Simulation summary

RPBE//rev-vdW-DF2 predicts that the reaction RuCp2* → Ru(Cp)* + (Cp)* on Ru(10-11) (remark: the saddle is mainly another motion than the bond's breaking; the reactant is unbound in this method, so this means little) has a barrier height from the adsorbed reactant to the transition state of 1.23 eV.